compound; space group; functional; result
ScZr2Ni4Ge4; Immm; DFT (r2SCAN); "electric field gradient V_zz at Sc 0.38 ×10²¹ V/m²; η_Q(Sc) 0.95; Sc quadrupolar coupling constant C_Q (absolute value) 2.04 MHz; Sc NQR frequency ν_NQR (highest line) 0.395 MHz; electric field gradient V_zz at Zr -4.49 ×10²¹ V/m²; η_Q(Zr) 0.77"
AgCuMnCl6; C2/c; r²SCAN+U; "electric field gradient V_zz at Ag 4.55 ×10²¹ V/m²; η_Q(Ag) 0.27; electric field gradient V_zz at Cu -14.8 ×10²¹ V/m²; η_Q(Cu) 0.00; Cu quadrupolar coupling constant C_Q (absolute value) 78.9 MHz; Cu NQR frequency ν_NQR (highest line) 39.4 MHz"